{"compound": "YSc3Ni4", "space_group": "R-3m", "method": "DFT-PBEsol", "density of states within about 0.2 eV of the Fermi energy [states/eV per atom]": 0.665, "Voigt–Reuss–Hill shear modulus [GPa]": 36.84, "Hill-averaged Young's modulus [GPa]": 98.32, "C11 [GPa]": 171.6, "C12 [GPa]": 78.00, "C13 [GPa]": 87.22}
{"compound": "Y2HfN3", "space_group": "P-3m1", "method": "SevenNet-l3i5 (machine-learned potential)", "ΔEf [eV/atom]": -1.76}
{"compound": "Ni5Al3", "space_group": "Cmmm", "method": "DFT-PBEsol", "ΔEf [eV/atom]": -0.58}
{"compound": "hcp tin", "system": "(10-10) facet, 11.7 Å film", "method": "DFT-PBEsol", "average nearest-neighbor distance ⟨dNN⟩ [angstrom]": 3.241, "z_max − z_min of the slab's atomic positions [angstrom]": 9.384, "shortest nearest-neighbor distance [angstrom]": 3.221}
{"compound": "Pt3Al2", "space_group": "P6_3/mmc", "system": "(10-10) facet, 9.3 Å film", "method": "DFT-PBEsol", "density of states within about 0.2 eV of the Fermi energy [states/eV per atom]": 0.346}
{"compound": "Zr4AuAs", "space_group": "P4/mcc", "system": "(101) facet, 4.2 Å film", "method": "DFT-HSE06", "remark": "doubtful: it includes the strain energy of another functional's geometry", "E_surf [J/m²]": 1.60}
{"compound": "WMo2O6", "space_group": "P42/mnm", "system": "(100) surface, 4.9 Å film", "method": "PBEsol+DMFT", "calculated bandgap energy [eV]": 0.00}
{"compound": "MgPd2As", "space_group": "Pnma", "method": "PET-MAD-S 1.6 (machine-learned potential)", "cell volume per atom [Å3/atom]": 16.7}
{"compound": "ScNiGa2", "space_group": "Cmcm", "system": "(010) facet, 18.9 Å film", "method": "vdW-DF3-opt1", "remark": "doubtful: it includes the strain energy of another functional's geometry", "E_surf [J/m²]": 1.55}
{"compound": "ScSb3Se4TeS", "space_group": "Pm", "method": "PET-OMat-S+D3(BJ) (machine-learned potential)", "B0 [GPa]": 34}
{"compound": "ZrRuCoGa", "space_group": "F-43m", "system": "(110) facet, 6.5 Å film", "method": "DFT-HSE06", "vacuum work function [eV]": 3.96}
{"compound": "Ir3Si", "space_group": "I4/mcm", "system": "Ir-site Cd (Cd(Ir)) (12-fold site), 16.7% Cd", "method": "DFT-r2SCAN", "a-axis lattice constant [angstrom]": 5.386, "lattice constant c [angstrom]": 7.893, "average distance from the dopant site to its 12 nearest neighbors [angstrom]": 2.760, "relative variation of the volume per atom [%]": 4.379}